Simulation summary

Within DFT-r2SCAN, interstitial Pt in beta-Si3N4 in P63/m (net spin 0 μB at charge 0 and 1 μB at charge -1) (remark: one charge is never the lowest (negative U); this method missed its lab check) is found to have a (0/−) thermodynamic transition level above the valence band edge of 3.37 eV and a (0/−) thermodynamic transition level below the conduction band edge of 1.62 eV.

Tungsten-site titanium (Ti<sub>W</sub>) in 2H-WS<sub>2</sub> was studied in r2SCAN+rVV10 with HSE06 band edges (remark: less sure for a partly filled d or f shell; this method missed its lab check), where its (0/−) thermodynamic transition level above the valence band edge equals 0.36 eV, its (0/−) thermodynamic transition level below the conduction band edge equals 1.22 eV, its (−/2−) thermodynamic transition level above the valence band edge equals 0.85 eV and its (−/2−) thermodynamic transition level below the conduction band edge equals 0.73 eV.

Interstitial Ti in monoclinic HfO2 in P21/c (net spin 1 μB at charge +1 and 0 μB at charge 0) was studied in HISS (remark: the spin is unsure; this method missed its lab check), where its (+/0) thermodynamic transition level above the valence band edge equals 5.87 eV and its (+/0) thermodynamic transition level below the conduction band edge equals 0.70 eV.

Cu on C's site in 3C-SiC in F-43m was studied in r2SCAN with HSE06 band edges (remark: less sure for a partly filled d or f shell; an unsure finite-size correction; this method missed its lab check), where its (3+/2+) thermodynamic transition level above the valence band edge equals 1.02 eV and its (3+/2+) thermodynamic transition level below the conduction band edge equals 1.20 eV.

substitutional Mn on the Mo site in freestanding 2H-MoTe<sub>2</sub> monolayer was studied in dielectric-dependent range-separated hybrid r2SCAN (remark: such values missed their lab check), where its (+/0) thermodynamic transition level above the valence band edge equals 0.64 eV, its (+/0) thermodynamic transition level below the conduction band edge equals 1.26 eV, its (+1/0) charge transition level relative to the vacuum level equals -4.76 eV, its (0/−) thermodynamic transition level above the valence band edge equals 1.19 eV, its (0/−) thermodynamic transition level below the conduction band edge equals 0.71 eV and its (0/-1) charge transition level relative to the vacuum level equals -4.21 eV.

Within r2SCAN+rVV10, free-standing 1T-SnS<sub>2</sub> monolayer with B at the Sn site (remark: the same atoms are lower as another defect; such values missed their lab check) is found to have a (2+/+) thermodynamic transition level above the valence band edge of -0.15 eV, a (2+/+) thermodynamic transition level below the conduction band edge of 2.10 eV and a (+2/+1) charge transition level relative to the vacuum level of -7.26 eV.

Within DD-r2SCAN, Co on Hf's site in HfZrO4 in Pc (net spin 4 μB at charge +1 and 5 μB at charge 0, in a metastable form at charge +1) (remark: the same atoms are lower as another defect; may be a broken-symmetry spin state; the host itself traps this carrier about as well) is found to have a (+/0) thermodynamic transition level above the valence band edge of 0.77 eV and a (+/0) thermodynamic transition level below the conduction band edge of 5.56 eV.

Zinc-site lithium (Li<sub>Zn</sub>) in InGaZnO<sub>4</sub> in P2/m, No. 10 (cation-ordered structure, total magnetic moment 1 μB for q = 0 and 0 μB for q = -1) was studied in DFT-HSE06, where its (0/−) thermodynamic transition level above the valence band edge equals 0.62 eV and its (0/−) thermodynamic transition level below the conduction band edge equals 2.40 eV.

Within r2SCAN+rVV10+SOC, Si on S's site in free-standing monolayer 1T-HfS2 (remark: a shallow level, mostly set by the cell's size; depends on the cell's size; one charge is never the lowest in HSE06 (negative U); such values missed their lab check) is found to have a (2+/+) thermodynamic transition level above the valence band edge of 0.99 eV, a (2+/+) thermodynamic transition level below the conduction band edge of 0.57 eV and a (+2/+1) charge transition level relative to the vacuum level of -5.65 eV.

an adatom of O on free-standing monolayer 1T-PtS2 was studied in DFT-HSE06 (remark: the defect holds the carrier little better than the perfect sheet does; such values missed their lab check), where its (+/0) thermodynamic transition level above the valence band edge equals -0.21 eV, its (+/0) thermodynamic transition level below the conduction band edge equals 2.90 eV, its (+1/0) charge transition level relative to the vacuum level equals -7.23 eV, its (0/−) thermodynamic transition level above the valence band edge equals 2.85 eV, its (0/−) thermodynamic transition level below the conduction band edge equals -0.17 eV and its (0/-1) charge transition level relative to the vacuum level equals -4.16 eV.

Experiment gives GaP (F-43m) a defect level above the valence band of 0.203 eV (for Si, acceptor, P site, optical or Hall). Within DFT-HSE06, phosphorus-site silicon (Si<sub>P</sub>) in GaP (remark: not checked against measurements) is found to have a (0/−) thermodynamic transition level above the valence band edge of 0.33 eV and a (0/−) thermodynamic transition level below the conduction band edge of 1.93 eV.

Within DFT-HSE06, nitrogen substituting for oxygen in amorphous indium gallium zinc oxide (In:Ga:Zn = 1:1:2) (oxygen site, original nearest neighbors: Zn 1.97 Å, In 2.12 Å, In 2.17 Å, In 2.30 Å) (remark: a learned potential made the glass; not checked against measurements, and a related check on crystals missed; one site in one model) is found to have a (+/−) thermodynamic transition level above the valence band edge of 1.49 eV.

The vacancy–fluorine complex (V<sub>Si</sub>–F<sub>i</sub>) in Si (global-minimum configuration found for each charge state) was studied in DFT-r2SCAN (remark: the spin is unsure), where its (0/−) thermodynamic transition level above the valence band edge equals 0.69 eV, its pressure coefficient of the (0/-1) charge transition level with respect to the valence band edge equals 18 meV/GPa and its pressure coefficient of the energy separation from the (0/-1) level up to the CBM equals -35 meV/GPa.

Within r2SCAN with HSE06 band edges + a hydrogenic model with r2SCAN's band mass, a phosphorus interstitial (P<sub>i</sub>) in anatase TiO<sub>2</sub> in I4<sub>1</sub>/amd, No. 141 (remark: a lower state may be missing; an unsure finite-size correction; the host's gap is unsure) is found to have a (5+/4+) thermodynamic transition level above the valence band edge of 3.52 eV and a (5+/4+) thermodynamic transition level below the conduction band edge of 0.11 eV.

Within DFT-HSE06, nitrogen-site phosphorus (P<sub>N</sub>) in GaN (spin-polarized, total moment 1 μB at charge state +1 and 0 μB at charge state 0) is found to have a (+/0) thermodynamic transition level above the valence band edge of 0.17 eV and a (+/0) thermodynamic transition level below the conduction band edge of 3.05 eV.

2H-WSe<sub>2</sub> (monolayer, free-standing), defect: CH<sub>2</sub>_Se was studied in r2SCAN+rVV10+SOC (remark: such values missed their lab check), where its (0/−) thermodynamic transition level above the valence band edge equals 1.67 eV, its (0/−) thermodynamic transition level below the conduction band edge equals -0.26 eV and its (0/-1) charge transition level relative to the vacuum level equals -3.42 eV.

Within r2SCAN with HSE06 band edges + a polaron self-interaction correction, arsenic-site germanium (Ge<sub>As</sub>) in AlAs (remark: may be too deep; a charge may not be stable; this method missed its lab check) is found to have a (0/−) thermodynamic transition level above the valence band edge of 0.63 eV and a (0/−) thermodynamic transition level below the conduction band edge of 1.46 eV.

Within DD-r2SCAN, Re on Si's site in alpha-quartz SiO2 in P3221 (net spin 1 μB at charge +2 and 2 μB at charge +1) is found to have a (2+/+) thermodynamic transition level above the valence band edge of 2.71 eV and a (2+/+) thermodynamic transition level below the conduction band edge of 7.87 eV.

Mo on Al's site in wurtzite AlN in P63mc was studied in r2SCAN with HSE06 band edges (remark: less sure for a partly filled d or f shell; the host's gap may be too narrow), where its (−/2−) thermodynamic transition level above the valence band edge equals 5.16 eV and its (−/2−) thermodynamic transition level below the conduction band edge equals 0.44 eV.

an adatom of Se on free-standing monolayer 1T-HfSe2 was studied in r2SCAN+rVV10 (remark: such values missed their lab check), where its (2+/0) thermodynamic transition level above the valence band edge equals -0.49 eV, its (2+/0) thermodynamic transition level below the conduction band edge equals 1.44 eV, its (+2/0) charge transition level relative to the vacuum level equals -6.38 eV, its (0/2−) thermodynamic transition level above the valence band edge equals 1.18 eV, its (0/2−) thermodynamic transition level below the conduction band edge equals -0.23 eV and its (0/-2) charge transition level relative to the vacuum level equals -4.72 eV.

Within DFT-HSE06, Ga on S's site in free-standing monolayer 2H-MoS2 (remark: such values missed their lab check) is found to have a (+/0) thermodynamic transition level above the valence band edge of 0.69 eV, a (+/0) thermodynamic transition level below the conduction band edge of 1.53 eV, a (+1/0) charge transition level relative to the vacuum level of -5.68 eV, a (0/−) thermodynamic transition level above the valence band edge of 1.66 eV, a (0/−) thermodynamic transition level below the conduction band edge of 0.56 eV and a (0/-1) charge transition level relative to the vacuum level of -4.71 eV.

An iron interstitial (Fe<sub>i</sub>) in ZrO<sub>2</sub> in P4<sub>2</sub>/nmc, No. 137 was studied in DD-RSH-CAM (remark: a lower state may be missing; less sure for a partly filled d or f shell; this method missed its lab check), where its (5+/3+) thermodynamic transition level above the valence band edge equals 2.43 eV, its (5+/3+) thermodynamic transition level below the conduction band edge equals 4.24 eV, its (3+/2+) thermodynamic transition level above the valence band edge equals 3.50 eV, its (3+/2+) thermodynamic transition level below the conduction band edge equals 3.17 eV, its (2+/+) thermodynamic transition level above the valence band edge equals 4.78 eV and its (2+/+) thermodynamic transition level below the conduction band edge equals 1.89 eV.

Within DFT-r2SCAN, interstitial H in α-Al2O3 in R-3c (net spin 0 μB at charge +1 and 1 μB at charge 0) (remark: one charge is never the lowest (negative U); this method missed its lab check) is found to have a (+/0) thermodynamic transition level above the valence band edge of 5.10 eV and a (+/0) thermodynamic transition level below the conduction band edge of 2.06 eV.

Within DFT-HSE06, Li_ad on free-standing ML InSe (remark: depends on the cell's size; such values missed their lab check) is found to have a (0/−) thermodynamic transition level above the valence band edge of 2.54 eV, a (0/−) thermodynamic transition level below the conduction band edge of -0.27 eV and a (0/-1) charge transition level relative to the vacuum level of -3.90 eV.

Yttrium-site beryllium (Be<sub>Y</sub>) in cubic Y<sub>2</sub>O<sub>3</sub> in Ia-3, No. 206 (Wyckoff 8a site, 6-fold coordinated by O, mean neighbour distance 2.28 Å) was studied in DFT-HSE06 (remark: the host's gap may be too narrow; not checked against measurements), where its (3+/2+) thermodynamic transition level above the valence band edge equals 0.97 eV and its (3+/2+) thermodynamic transition level below the conduction band edge equals 4.68 eV.

Within dielectric-dependent range-separated hybrid r2SCAN, Ti_ad on free-standing ML GaSe (remark: such values missed their lab check) is found to have a (2+/+) thermodynamic transition level above the valence band edge of 0.84 eV, a (2+/+) thermodynamic transition level below the conduction band edge of 2.90 eV and a (+2/+1) charge transition level relative to the vacuum level of -5.96 eV.

Within DFT-HSE06, interstitial Ti in zinc-blende InP in F-43m (remark: a lower state may be missing; less sure for a partly filled d or f shell; this method missed its lab check) is found to have a (3+/2+) thermodynamic transition level above the valence band edge of 0.41 eV, a (3+/2+) thermodynamic transition level below the conduction band edge of 1.01 eV, a (2+/+) thermodynamic transition level above the valence band edge of 1.21 eV and a (2+/+) thermodynamic transition level below the conduction band edge of 0.21 eV.

Within DD-r2SCAN, Cr on Si's site in zinc-blende SiGe in F-43m (an ordered alloy, in its lowest form at each charge) (remark: not checked against measurements) is found to have a (0/−) thermodynamic transition level above the valence band edge of 0.69 eV, a pressure coefficient of the (0/-1) charge transition level with respect to the valence band edge of 2 meV/GPa and a pressure coefficient of the energy separation from the (0/-1) level up to the CBM of -19 meV/GPa.

Within DFT-HSE06, F on P's site in zinc-blende BP in F-43m is found to have a (+/0) thermodynamic transition level above the valence band edge of 0.80 eV, a (+/0) thermodynamic transition level below the conduction band edge of 1.16 eV, a (0/−) thermodynamic transition level above the valence band edge of 1.77 eV and a (0/−) thermodynamic transition level below the conduction band edge of 0.20 eV.

Within DFT-r2SCAN, the aluminum–fluorine complex (Al<sub>La</sub>–F<sub>O</sub>) in hexagonal La<sub>2</sub>O<sub>3</sub> in P-3m1, No. 164 (global-minimum configuration found for each charge state) (remark: not checked against measurements) is found to have a (+/0) thermodynamic transition level above the valence band edge of 3.92 eV, a pressure coefficient of the (+1/0) charge transition level with respect to the valence band edge of 6 meV/GPa and a pressure coefficient of the energy separation from the (+1/0) level up to the CBM of -4 meV/GPa.

Within r2SCAN with HSE06 band edges, a substitutional Er impurity in C in Fd-3m (remark: not converged with the cell's size; the host's gap may be too narrow; this method missed its lab check; 4f levels left out) is found to have a (+/0) thermodynamic transition level above the valence band edge of 1.18 eV, a (+/0) thermodynamic transition level below the conduction band edge of 4.12 eV, a (0/−) thermodynamic transition level above the valence band edge of 2.48 eV and a (0/−) thermodynamic transition level below the conduction band edge of 2.81 eV.

Within DFT-HSE06, aluminum-site sodium (Na<sub>Al</sub>) in CuAu-I Ga<sub>0.5</sub>Al<sub>0.5</sub>As (ordered phase of the alloy) (remark: may be too deep) is found to have a (0/−) thermodynamic transition level above the valence band edge of 0.42 eV, a (0/−) thermodynamic transition level below the conduction band edge of 1.42 eV, a (−/2−) thermodynamic transition level above the valence band edge of 0.69 eV and a (−/2−) thermodynamic transition level below the conduction band edge of 1.16 eV.